Simulation summary

Formula	Symmetry	Functional	High-frequency dielectric constant (HSE06)	experiment
LiAsP2O7	C2, #5	HSE06, on the structure from r2SCAN	3.17	-
pyrope (Al2Mg3Si3O12)	-	HSE06, on the structure from r2SCAN	2.88	-
MnTi2O5	Cmcm	HSE06, on the structure from r2SCAN+U	4.81	-
AuIr9Zr6Hf4Ge2Sb8	Cm, #8	HSE06, on the structure from r2SCAN+rVV10	13.99	-
VTiO3	R-3, #148	HSE06, on the structure from r2SCAN+U	7.73	-
RhNaGeO4	P2_1/m, #11	HSE06, on the structure from r2SCAN	3.78	-
FER-type zeolite SiO2	Immm, #71	HSE06, on the structure from r2SCAN	1.86	SiO2 (amorphous): electronic permittivity 2.25
CaO2	C2/c	HSE06, on the structure from r2SCAN	3.03	-